Computed values

Within r²SCAN, an O atom (bonded to 3 In and 1 Ga; 2.96 Å from the defect) at interstitial H (charge +1; as a hydroxyl; nearest metals Ga at 2.3 Å, Ga at 2.3 Å, Zn at 2.5 Å, In at 2.9 Å and In at 3.0 Å) in low-density a-InGaZnO4 model with ρ = 5.53 g·cm⁻³ (remark: such values missed their lab check; a learned potential made the glass; includes a lasting rearrangement of the glass) is found to have a ¹⁷O NMR quadrupolar coupling parameter C_Q of -3.33 MHz and an asymmetry η_Q of the quadrupole coupling tensor of 0.28.